First-principles data

| formula | space group | case | method | remark | result |
|---|---|---|---|---|---|
| MoSTe | - | sheet | PBEsol | - | theoretical bandgap energy 1.15 eV |
| TiOBr | Pmmn | sheet, 1 layer | LDA | - | DOS near EF (about ±0.2 eV) 0.522 states/eV per atom |
| MoSeTe | P63mc | sheet, 3 layers | rev-vdW-DF2 | doubtful: the gap is so narrow that the bands may be crossed or inverted | theoretical bandgap energy 0.12 eV |
| hafnium oxide HfO2 | - | thin (001)-oriented layer, ~10 Å thick, outermost O replaced by Se | HSE06@PBE | - | theoretical bandgap energy 3.34 eV |